| formula | space group | theory | result |
|---|---|---|---|
| orthorhombic Dy$_2$Ni$_3$Si$_5$ | Ibam | DFT-r2SCAN | interband ε$_2$ at 0.5 eV 63; interband ε$_2$ at 0.75 eV 44; interband ε$_2$ at 1 eV 38; interband ε$_2$ at 1.25 eV 28; interband ε$_2$ at 1.5 eV 21; interband ε$_2$ at 2 eV 18 |
| Ca5AgAl2 | I4/mcm | DFT-r2SCAN | mean Bader basin volume V$_{Bader}$ of Ca 18.2 Å3; mean Bader basin volume V$_{Bader}$ of Ag 57.3 Å3; mean Bader basin volume V$_{Bader}$ of Al 48.7 Å3 |
| monoclinic Bi$_5$S$_7$ | C2/m | r2SCAN+rVV10 | R(450 nm) 48 %; R(550 nm) 43 %; R(633 nm) 38 %; R(650 nm) 37 % |
| orthorhombic PbNi(SeO$_3$)$_2$ | Cmc2$_1$ | r2SCAN+U | elastic constant C$_{11}$ 160 GPa; elastic constant C$_{12}$ 53.9 GPa; elastic constant C$_{13}$ 44.6 GPa; elastic constant C$_{22}$ 127 GPa; elastic constant C$_{23}$ 41.0 GPa; elastic constant C$_{33}$ 78.1 GPa |
| KPbPu2Br8 | P2/m | r2SCAN+rVV10 | DOS at the Fermi level (SOC included) 0.55 per eV per atom |
| orthorhombic LiLaNp$_2$O$_8$ | Cmmm | r2SCAN+U | cell volume per atom 14.7 Å3/atom |
| tetragonal Sc$_2$Co$_5$InSi$_2$ | P4/mbm | DFT-r2SCAN | magnetic moment 0.00 μ_B/atom |
| Y4Se3 | R-3m | r2SCAN+rVV10 | interband ε$_2$ at 0.5 eV 69; interband ε$_2$ at 0.75 eV 57; interband ε$_2$ at 1 eV 47; interband ε$_2$ at 1.25 eV 29; interband ε$_2$ at 1.5 eV 15; interband ε$_2$ at 2 eV 6.7 |
| cubic TiPtCuGa | F$\bar{4}$3m | DFT-r2SCAN | optical absorption per unit volume of a small spherical particle in water between 400 and 700 nm 11 μm²/μm³; optical absorption per unit volume of a small spherical particle in water between 700 and 1350 nm 2.8 μm²/μm³ |
| K2Nd2US6 | C2/m, No. 12 | r2SCAN+rVV10 | electron effective mass along [100] 2.0 mₑ; electron mass parallel to the b-axis 2.9 mₑ |
| La2RuGa2 | C2/m | DFT-r2SCAN | calculated band gap 0.00 eV |
| Li2CoSi2O6 | Fdd2 | r2SCAN+U | average spin moment per Co atom including induced moments 3 Bohr magnetons |
| ScCoNi2C | P4/mmm | DFT-r2SCAN | scandium 3d density of states at the Fermi energy per eV per scandium atom 0.23; cobalt 3d density of states at the Fermi energy per eV per cobalt atom 0.41; nickel 3d density of states at the Fermi energy per eV per nickel atom 0.38; carbon 2p density of states at the Fermi energy per eV per carbon atom 0.27 |
| orthorhombic CaIr$_5$P$_2$ | Immm | DFT-r2SCAN | CIE L* 80; CIE a* -3; b* (CIELAB color) 7; C*$_{ab}$ 8 |
| Ca2RuH6 | Fm-3m | DFT-HSE06 | calculated band gap 3.91 eV |
| TlMgPS4 | P21/m | r2SCAN with spin–orbit coupling | electronic band gap at the r2SCAN+SOC level 2.11 eV |